Calculated properties

Cl loss from SiHCl3* to give SiHCl2* and Cl* on the Si-terminated (112) facet of tetragonal-phase WSi2 already carrying 6.4 Br adatoms per nm², surface cell area 1.24 nm² | harmonic transition-state theory on RPBE//rev-vdW-DF2 (remark: the surface itself rearranges; the layer rearranges into a higher form than its reference, and a lower one may exist; the layer has a lower arrangement that the search missed; the barrier may be too high, as the path starts above the reactants' lowest state) | log10 of the backward rate constant in s⁻¹ (300 °C, per site at unit coverages) -1.6